Calculated properties

[transition-state theory on HSE06-D3(BJ)//r2SCAN+rVV10] amorphous SiO₂ surface with an OH density of 4.1 nm⁻², reaction O-[C3H9Si]* + MoO2Br2 → O-MoOBr2(O[C3H9Si])* at a full inhibitor layer of (dimethylamino)trimethylsilane (bound by SiMe3(NMe2) + H* → SiC3H9* + C2H7N; 2.8 per nm²), 1.45 nm² periodic slab, gas held at 10 Pa (remark: not checked against measurements; one patch of a glass that a learned potential made; the product can fall back, so it assumes a further step that takes 1 s; the slab has a lower form; with estimated vibrations): log10 of the net rate per site in s⁻¹ at 250 °C, ignoring competing reactions = -12.5, log10 of the net rate per site in s⁻¹ at 400 °C, ignoring competing reactions = -11.5, log10 of the net rate per site in s⁻¹ at 550 °C, ignoring competing reactions = -12.0
[transition-state theory on ωB97M-V//r2SCAN+rVV10] amorphous HfO₂ surface with an OH density of 6.7 nm⁻², reaction O-H* + Ru(cymene)(chd) → O-Ru(chd)(cymene·H)* (Ru(cymene)(chd) = (1,3-cyclohexadiene)(p-cymene)ruthenium), 1.19 nm² periodic slab, gas held at 10 Pa (remark: r2SCAN+rVV10 missed its lab check on sticking probabilities; a lower path may exist; one patch of a glass that a learned potential made; the product can fall back, so it assumes a further step that takes 1 s; with estimated vibrations): log10 of the net rate per site in s⁻¹ at 150 °C, ignoring competing reactions = -19.2, log10 of the net rate per site in s⁻¹ at 250 °C, ignoring competing reactions = -16.1, log10 of the net rate per site in s⁻¹ at 350 °C, ignoring competing reactions = -15.8, log10 of the net rate per site in s⁻¹ at 450 °C, ignoring competing reactions = -15.9
[transition-state theory on r2SCAN+rVV10] amorphous Al₂O₃ surface with an OH density of 7.2 nm⁻², reaction O-H* + AlMe2(OiPr) → O-AlMe2* + iPrOH (AlMe2(OiPr) = isopropoxodimethylaluminium) at a full inhibitor layer of acetic acid (bound by AcOH + OH* → C2H3O2* + H2O; 5.4 per nm²), 1.11 nm² periodic slab, gas held at 10 Pa (remark: not checked against measurements; one patch of a glass that a learned potential made; the reference layer relaxed to a lower form; the slab has a lower form; with estimated vibrations): log10 of the net rate per site in s⁻¹ at 150 °C, ignoring competing reactions = -15.6, log10 of the net rate per site in s⁻¹ at 250 °C, ignoring competing reactions = -13.7, log10 of the net rate per site in s⁻¹ at 350 °C, ignoring competing reactions = -12.4
[transition-state theory on rev-vdW-DF2//r2SCAN+rVV10] model native oxide of Mo: a-MoO₃, 4.1 OH nm⁻², reaction O-H* + Hf(NMe2)4 → O-Hf(NMe2)3* + HNMe2 (Hf(NMe2)4 = tetrakis(dimethylamido)hafnium), 1.46 nm² periodic slab, gas held at 10 Pa (remark: this method missed its lab check on sticking probabilities; a structure isn't fully relaxed; an electron probably moves on adsorption; an upper limit; its electronic state is in doubt; no saddle was found; one patch of a glass that a learned potential made; the path was followed in a higher electronic state): log10 of the net rate per site in s⁻¹ at 150 °C, ignoring competing reactions = 4.1, log10 of the net rate per site in s⁻¹ at 250 °C, ignoring competing reactions = 4.1, log10 of the net rate per site in s⁻¹ at 350 °C, ignoring competing reactions = 4.0, log10 of the net rate per site in s⁻¹ at 450 °C, ignoring competing reactions = 4.0